rSCAN gives a 2D sheet of SnGeO₄ (uniaxial strain of +1.6% parallel to the shortest primitive vector, no Poisson relaxation) a calculated band gap of 3.3 eV. HSEsol predicts that PbSrSn₂Se₆ (space group Imm2) has a calculated band gap of 0.3 eV. DFT-PBEsol predicts that PbCdS2O6 (space group Pm) (-0.75% biaxial strain in the (001) plane) has a calculated band gap of 2.6 eV. DFT-r2SCAN predicts that YBCO-124 (Ba2YCu4O8) has a calculated band gap of 0.0 eV.